Calculated properties

According to PBEsol on r2SCAN geometries, interstitial Fe in TiAlN2 in I41/amd (an ordered alloy) has a magnetic moment of Fe of 0 μB.